[TM] triclinic SnGe3Se4S4 (space group #1) (remark: doubtful: it includes the strain energy of another functional's geometry): energy of mixing from GeSeS and SnSeS in the Pc structure = 1.208 meV/atom
[B3PW91] Sn3GeSe4S4 (space group P1) (remark: doubtful: it includes the strain energy of another functional's geometry): energy of mixing from GeSeS and SnSeS in the Pc structure = -3.210 meV/atom